Formula, Space group, Case, Method, Remark, net magnetic moment μ [Bohr magnetons per atom]
TiMnRuSn(1 1 0) slab, F-43m, film thickness 4.3 Å, r²SCAN, doubtful, 0.7
Co3Cu3Ni2, P2/m, -, SCAN+rVV10, -, 0.8
OsO₂Cl₂, I4/mmm, "ultrathin sheet, thickness of 2 layers", PBEsol+SOC, doubtful, 0.0
CsRbLiDyBr₆, Pmmm, -, r2SCANh, -, 0.5